Calculated properties

crystal, system, theory, remark, "minimum removal energy over the sites sampled, any ligands coming from the surface [eV]"
monolayer F-terminated Si(111) (one F per top Si atom) after uptake of a further 6.9 F atoms per nm², "removal of one surface atom as SiF3(g), 1.15 nm² supercell", r2SCAN+rVV10, "not checked against measurements; a rebuilt layer, which a real surface needn't reach; an upper bound", 2.67
"initially bare monoclinic WO3(001), after adsorbing 2.8 HCl per nm²", "removal of one surface atom as H2O(g), 1.08 nm² cell", rev-vdW-DF2//r2SCAN+rVV10, not checked against measurements; an upper bound, 1.10
"hydroxylated tetragonal SrTiO3(001) surface with SrO termination in reconstructed form, carrying OH that bridge two Sr and lattice OH, after 6.6 OH per nm² were exchanged for Cl", "removal of one surface atom as TiCl4(g), 1.21 nm² supercell", r2SCAN+rVV10, "not checked against measurements; a rebuilt layer, which a real surface needn't reach; an upper bound", 8.51
hydroxylated bixbyite Y2O3(111) (3.1 bridging OH/nm²) after adsorption of 4.1 HCl/nm², "removal of one surface atom as YCl3(g), 1.94 nm² supercell", r2SCAN+rVV10, "not checked against measurements; a rebuilt layer, which a real surface needn't reach; an upper bound", 7.30
rearranged bare C54-TiSi2(001) carrying 11.5 adsorbed F per nm², "removal of one surface atom as SiF4(g), 1.57 nm² supercell", rev-vdW-DF2//r2SCAN+rVV10, "not checked against measurements; a rebuilt layer, which a real surface needn't reach; an upper bound", 0.35
initially unpassivated 4H-SiC(11-20) with 3.7 nm⁻² adsorbed S, "removal of one surface atom as Si(g), 1.07 nm² supercell", RPBE//r2SCAN+rVV10, not checked against measurements; an upper bound, 7.46
clean Nb(110) surface after uptake of 13.0 F atoms/nm², "removal of one surface atom as NbF5(g), 0.92 nm² supercell", RPBE//r2SCAN+rVV10, not checked against measurements; an upper bound, 5.32
"NiSi(010) (Pnma, b < a and b < c) with 28.3 O atoms per nm² adsorbed on the clean surface", "removal of one surface atom as NiO(g), 1.13 nm² supercell", r2SCAN+rVV10, "not checked against measurements; a rebuilt layer, which a real surface needn't reach; an upper bound; r2SCAN+rVV10's magnetism here may be an artefact; the starting surface has a lower form", 7.71
"diamond(100)-(2×1), with one H on each dimer atom, after adsorbing 1.0 O per nm²", "removal of one surface atom as CO(g), 1.01 nm² cell", RPBE//r2SCAN+rVV10, "not checked against measurements; a rebuilt layer, which a real surface needn't reach; an upper bound", 3.36
"AlN(0001) surface precovered with 3/4 ML OH and 1/4 ML H2O atop Al, with 8.0 HCl per nm² then adsorbed", "removal of one surface atom as NH3(g), 1.00 nm² supercell", RPBE//r2SCAN+rVV10, "not checked against measurements; a rebuilt layer, which a real surface needn't reach; an upper bound; the polar slab has an unscreened field; the starting surface has a lower form", 0.39
"Cl adsorbed on clean In0.5Ga0.5As(110), coverage 12.3 nm⁻²", "removal of one surface atom as InCl3(g), 1.46 nm² supercell", RPBE//r2SCAN+rVV10, "not checked against measurements; a rebuilt layer, which a real surface needn't reach; an upper bound; the alloy is an ordered stand-in", 1.65
"fluorinated m-HfO2(001), 7.6 bridging F nm⁻², after an uptake of 1.9 HF nm⁻²", "removal of one surface atom as HfF4(g), 1.05 nm² supercell", HSE06//r2SCAN+rVV10, not checked against measurements; an upper bound; the starting surface has a lower form, 4.17
"O adsorbed on clean ZrN(100), coverage 28.6 nm⁻²", "removal of one surface atom as NO(g), 0.84 nm² supercell", rev-vdW-DF2//r2SCAN+rVV10, "not checked against measurements; a rebuilt layer, which a real surface needn't reach; an upper bound; its electronic state is in doubt; the slab may be too thin", 5.73
originally adsorbate-free (001) facet of anatase TiO2 after an uptake of 5.5 HCl per nm², "removal of one surface atom as H2O(g), 1.28 nm² supercell", RPBE//r2SCAN+rVV10, "not checked against measurements; a rebuilt layer, which a real surface needn't reach; an upper bound; the starting surface has a lower form", 0.56
"GaN(10-10) with all top-layer Ga capped by one F and all top-layer N by one H, plus 4.1 adsorbed HF per nm²", "removal of one surface atom as GaF3(g), 0.99 nm² supercell", HSE06//r2SCAN+rVV10, "not checked against measurements; a rebuilt layer, which a real surface needn't reach; an upper bound", 1.93
clean Au(111) surface after uptake of 10.3 Cl atoms/nm², "removal of one surface atom as AuCl3(g), 0.87 nm² supercell", rev-vdW-DF2//r2SCAN+rVV10, "not checked against measurements; a rebuilt layer, which a real surface needn't reach; an upper bound", 1.92